Q: What does hybrid DFT (HSE06) give for the point defect Cu_Ga in GaN (gallium mononitride)?
A: The luminescence band width at 300 K for capture of an electron by the defect with charge 0 is 0.42 eV.

Q: What does DFT (r2SCAN) give for a (010)-oriented orthorhombic BaTe2O6 surface in Cmcm, orthorhombic (terminated by Ba over O and 4 O)?
A: The E_surf is 0.70 J m⁻².

Task: estimate the r2SCAN with HSE06 band edges result for the point defect Mg_La in monoclinic La2Si2O7 (lanthanum pyrosilicate) in C2/m, monoclinic (under the most favorable growth conditions for the defect) (remark: further charges may be stable).
Answer: formation energy with the Fermi level at midgap 0.90 eV

Q: What does r2SCAN with HSE06 band edges give for the point defect N_Al in monoclinic Al2GaN3 in Cc, monoclinic (on the 4a site, fractional coordinates 0.5, 0.08, 0.5) (remark: further charges may be stable)?
A: The 0–0 transition energy for hole capture starting from charge state -1 is 2.45 eV, the reorganisation energy λ for hole capture by a centre of charge -1 is 0.36 eV, the luminescence peak if a centre of charge -1 captures a hole radiatively is 2.09 eV and the emission linewidth at 300 K for hole capture by the -1 charge state is 0.49 eV.

Q: What does r2SCAN+rVV10 with HSE06 band edges give for the point defect Mg_In in tetragonal AlInSb2 in I-42d, tetragonal (under the most favorable growth conditions for the defect)?
A: The formation energy (charge 0, Fermi level at VBM) is 0.76 eV and the formation energy (charge -1, Fermi level at VBM) is 0.78 eV.

Task: estimate the r2SCAN+rVV10 result for a dilute Si solute in Tb4Sb3 in I-43d (remark: it replaces Sb; with a chemical potential of -2.51 eV for the replaced atom).
Answer: solution energy relative to the elemental solute -1.59 eV

Q: What does DFT (r2SCAN) give for the Y_Al-Zn_Al complex in alpha-aluminum(III) oxide in R-3c, rhombohedral?
A: The lowest energy found relative to the nearest-neighbour configuration for defects 3.85 Å apart in charge state -1 is 0.00 eV.

Q: What does DFT (r2SCAN) give for a (101)-oriented tetragonal PdDy2BaO5 surface in P4/mbm, tetragonal (terminated by Dy over 2 O) (remark: 4f levels left out)?
A: The unoccupied surface-state position below the conduction band edge is 1.40 eV and the tensile surface stress τ averaged over in-plane directions is 0.4 N/m.